Calculated properties

rev-vdW-DF2 predicts that the band of the antisymmetric N-C stretch of CH3 bonded to N (mixed with the rock of CH3 bonded to N; the higher in wavenumber of 2 such; one mode per cell) at the reacting site after the step SiMe3(NMe2) → SiMe3* + NMe2* on pristine Rh(111) slab (A$_{cell}$ = 1.0 nm²) (remark: such values missed their lab check in r2SCAN+rVV10; the product may have lower forms) has a harmonic wavenumber of 1103 cm-1.
HSE06 ΔSCF on r2SCAN+rVV10 geometries gives an In atom (bonded to 3 N, and to O of the surface) of intact adsorbed In(NMe2)3 on am-InGaZnO$_{4}$ with a surface OH concentration of 6.9 per nm² (surface concentration Γ = 0.86 nm⁻²) (remark: not checked against measurements; one small patch, and a learned potential made the glass; the surface is metastable, as it has a lower form) a core-level In 3d5/2 binding-energy shift (relative to In bonded to 3 N in gaseous In(NMe2)3) of 0.06 eV.
r2SCAN on r2SCAN+rVV10 geometries predicts that the adsorbed product of the step O-GaMe2* + H2O → O-GaMe(OH)* + CH4 (earlier: GaMe3 binds at O-H and loses Me as CH4) on hydroxylated bixbyite In2O3(111), with 3.4 bridging OH per nm² (coverage 0.56 per nm²) (remark: the product may have lower forms) has a shift of the vacuum level by the adsorbate (relative to the adsorbate-free surface) of 0.26 eV.
TASK gives O vacancy near the amorphous La$_{2}$O$_{3}$/amorphous SiO$_{2}$ interface (distance to interface 1 = 0.5 Å, in a-La$_{2}$O$_{3}$, nearest neighbors 2 × La, 1 × Si) (remark: one site in one model; shallow levels aren't counted; a nearby site is lower; a lower state of another sort isn't counted; a lower structure may be missing) a stable charge with the Fermi level at the VBM of amorphous La2O3 of 2 e and a stable charge with the Fermi level at the CBM of amorphous La2O3 of 0.00 e.
PBEsol on HSE06 geometries predicts that La on Al's site next to La on Al's site in alpha-Al2O3 (R-3c) (charge -1, spin 1/2, about C1 symmetry, nucleus: La with 9 O at 2.17 to 3.02 Å, part of the defect, 3.29 Å from the atom with the most spin) has a net spin on the atom (in its Voronoi cell) of 0.206 electrons.
ωB97M-V/SMD//B3LYP-D4 gives the intermediate of acidic H$_{3}$O⁺ hydrolysis breaking the Si–O bond of the SiO$_{2}$ model cluster Si(OSiH$_{3}$)(OH)$_{2}$-OSiH$_{3}$ in water (1 further explicit water, etchant at 1 mol/L, associative path; at this point: adduct) a Si-O Wiberg bond order (bond to the leaving group) of 0.45, an intrinsic atomic orbital charge on the central Si of 1.91 e and an intrinsic atomic orbital charge on the leaving O of -0.84 e.
r2SCAN+rVV10 predicts that a surface Co atom (bonded to 9 Co, and to Ti of the adsorbate; level with the adsorbate-free surface's top heavy atom; one of 2 alike) beside the adsorbed product of the step Ti(NMe2)4 → Ti(NMe2)3* + NMe2* on bare Co(0001) (coverage 1.19 per nm²) (remark: the product may have lower forms) has a shortest bond length Co-Co of 2.41 Å, a longest bond length Co-Co of 2.54 Å and a bond length Co-Ti (to the adsorbate) of 2.51 Å.
harmonic transition-state theory on RPBE//rev-vdW-DF2 predicts that the reaction AlH3(N(CH3)3)* → AlH3* + N(CH3)3* on Al/Ni-terminated NiAl(110) precovered with 2.4 dmap per nm² (1.64 nm² cell, dmap: 1-dimethylamino-2-propoxide) (remark: the layer has a lower arrangement that the search missed; the barrier may be far too high, as the path may not begin at the reactant's lowest pose; any barrier to entering the layer is left out; may be too fast, as any rise to the separated fragments isn't counted) has a log10 of the reaction probability per collision from the gas (300 °C, if the layer doesn't block it) of -10.5.
r2SCAN+rVV10 gives the reaction O-Si(OEt)3* + O3 → O-Si(OEt)2(OCHMe-OOOH)* (oxidant's insertion; following O-H* + Si(OEt)4 → O-Si(OEt)3* + EtOH; the grafted Si is bonded to one O of the surface) on silanol-terminated SiO$_{2}$(101) in the α-cristobalite structure, α$_{OH}$ = 4.9 OH/nm² (single silanols only) (lateral cell area of 1.63 nm²) (remark: not checked against measurements; one determinant describes ozone poorly) an activation barrier (from the adsorbed state) of 0.48 eV, a transition-state energy (relative to the separated reactants) of 0.13 eV, a reverse barrier of 2.72 eV and an overall barrier (largest rise from any state to a later one) of 0.48 eV.
r2SCAN meta-GGA gives an O atom (bonded to 1 In and 2 Ga at 1.89 to 2.09 Å) in a-In-Ga-O (cation ratio In:Ga = 1:2) (defect-free quenched configuration #5) (remark: such values missed their lab check; a learned potential made the glass) a quadrupole coupling C_Q of ¹⁷O of 4.53 MHz and a field-gradient asymmetry η of 0.41.
harmonic transition-state theory on r2SCAN+rVV10//rev-vdW-DF2 gives CCHCHCHCC* → CCHCHCHC* + C* on an Si-terminated (210) surface of TiSi, with the axis convention b < c < a (remark: the same calculation in rev-vdW-DF2 missed its lab check on barriers; the surface itself rearranges) a log10 of the backward rate constant in s⁻¹ (300 °C, per site at unit coverages) of 8.3.
ωB97M-V/SMD//B3LYP-D4 predicts that Si(NH$_{2}$)F$_{2}$-N(SiH$_{3}$)$_{2}$ (silicon nitride cluster model) + H$_{2}$F$_{3}$⁻ in water at the first intermediate of Si-N cleavage (3 further explicit waters, etchant at 1 mol/L, associative path; at this point: adduct) has a Si-N Wiberg bond order (bond to the leaving group) of 0.74, an intrinsic atomic orbital charge on the central Si of 1.92 e and an intrinsic atomic orbital charge on the leaving N of -1.32 e.
rev-vdW-DF2 predicts that CHOH on EtCp-precovered Ir(111) (1.2 EtCp/nm²) (lateral cell area: 1.61 nm²) has a net Bader charge on the adsorbate of 0.06 e, a work function change on adsorption of -0.09 eV and a highest harmonic wavenumber of the adsorbate of 3188 cm-1.
r2SCAN meta-GGA predicts that a free-standing 1.19 nm thick (101) film of MoSi2 (I4/mmm) (12 atomic layers, both faces Si-terminated and cut 0.99 Å above the next Mo layer, with 7.4 N atoms/nm² adsorbed in an ordered layer on the top face) (remark: not checked against measurements; partly reconstructed from the ideal cut) has an adsorption energy per N atom (against ½ N2, negative if bound, without zero-point energy) of -0.53 eV.
r2SCAN-D4/SMD//B3LYP-D4 gives H$_{3}$PO$_{4}$-assisted hydrolysis of the Si–H bond of the silicon cluster model Si(SiH$_{3}$)$_{2}$(OH)-H in aqueous solution (associative pathway, 3 additional explicit waters, etchant concentration 1 mol/L) (remark: this method missed its lab check; the change with temperature is unreliable) a log10 of the Eyring rate per bond in s⁻¹ (80 °C, 1 mol/L of etchant) of -2.5 and a log10 of the Eyring rate per bond in s⁻¹ (160 °C, 1 mol/L of etchant) of -1.6.
PBE0-D3(BJ)/SMD//B3LYP-D4 with no outer waters and a literature proton hydration energy gives the reaction [Sr(C$_{6}$H$_{5}$O$_{7}$)(H$_{2}$O)$_{5}$]⁻(aq) ⇌ [Sr(C$_{6}$H$_{5}$O$_{7}$)(OH)(H$_{2}$O)$_{4}$]²⁻(aq) + H⁺(aq) (ligand, in any protonation state: citrate) (remark: the same calculation in ωB97M-V/SMD missed its lab check; the method's mean absolute error on like measurements is 4.1 log units) a pKa at 25 °C of 19.4.
r2SCAN meta-GGA gives O at the As position complexed with O at the As position ($\mathrm{O_{As}}$–$\mathrm{O_{As}}$) in ZB GaAs (charge +2, C2v symmetry, local vibrational mode: the 6th highest of 6) (remark: may lie within the host's longitudinal optical band) a share of the mode's kinetic energy (on a Ga 2.03 Å from the defect's O, the lower in share of 2 such) of 0.06 and an angle of the motion from a ⟨111⟩ direction (for one of the defect's two O) of 11 degrees.
HSE06 hybrid DFT gives interstitial H near the interfaces of HfO$_{2}$ over SiO$_{2}$ on Si(001) (4.8 Å on the HfO$_{2}$ side of interface 2, the first interface of SiO$_{2}$ with HfO$_{2}$, bonds to 1 O (q = +1), to 3 Hf (q = -1)) (remark: one site in one model; this method missed its lab check; includes rebonding) a mass-weighted displacement ΔQ between the charge states (+1/-1) of 9.1 amu^½ Å.
DD-PBE0 on HSE06 geometries predicts that Ga at the Mg position complexed with Sc at the Mg position ($\mathrm{Ga_{Mg}}$–$\mathrm{Sc_{Mg}}$) in B1 MgO (charge -1, spin 1/2, about C2v symmetry, nucleus: O with 5 Mg at 2.03 to 2.13 Å and 1 Sc at 2.20 Å, 2.2 Å from the atom with the most spin, mean of 2 alike) (remark: the sign means little, as η is near 1) has a quadrupole coupling eQVzz/h of ¹⁷O of -0.77 MHz.
RPBE//rev-vdW-DF2 predicts that the reaction Al(iPr-amd)I2* → AlI2* + iPr-amd* on Al/Cu-terminated η2-CuAl(001) (axes b < c < a) (iPr-amd: N,N'-diisopropylacetamidinate) has an activation barrier from the adsorbed reactant of 0.51 eV and an energy of the transition state relative to the gas-phase reactant of 0.57 eV.
HSE06 ΔSCF on r2SCAN+rVV10 geometries predicts that a C atom (in C3H9OSi; bonded to 3 H and Si; C-Si 1.88 Å) of reacted SiMe3(OH) (split into C3H9OSi (on Hf) and H (on O)) on clean ($\bar{1}$11) face of HfO$_{2}$ in the monoclinic phase (surface concentration Γ = 0.76 nm⁻²) (remark: not checked against measurements; other products may be lower) has a core-level C 1s binding-energy shift (relative to C bonded to 3 H and Si in gaseous SiMe3(OH)) of -0.84 eV.
rev-vdW-DF2 predicts that the reaction ScCp2* → Sc(cyclo[CCHCHCHCH])(Cp)* + H* on Sc/Si-terminated ScSi(010) (axes c < a < b) has a C-H distance in the transition state (breaking bond) of 1.66 Å, a magnitude of the transition state's imaginary frequency (rigid slab) of 1042 cm-1, a net Bader charge on the adsorbate in the transition state of -0.94 e and a zero-point correction to the forward barrier of -0.17 eV.
rev-vdW-DF2 gives Ru(Me-amd)2(CO)2 adsorbed on Ru(10-15) precovered with 10.6 B per nm² (1.69 nm² cell, Me-amd: N,N'-dimethylacetamidinate) (remark: this method missed its lab check on clean surfaces; the surface itself rearranges; a bond is so stretched that an adsorbate may be little more than its pieces; an adsorbed state may be short-lived; the search may have missed a lower arrangement of the layer; the clean surface was searched harder than the layer; it binds differently on the clean surface) a change in adsorption energy from the clean surface (positive if weaker) of 2.30 eV.
r2SCAN meta-GGA predicts that a Ga atom (bonded to 4 O at 1.82 to 1.92 Å) in a-Ga-Zn-O (cation ratio Ga:Zn = 5:1) (defect-free quenched configuration #5) (remark: such values missed their lab check; a learned potential made the glass) has a quadrupole coupling C_Q of ⁷¹Ga of 19.1 MHz and a field-gradient asymmetry η of 0.59.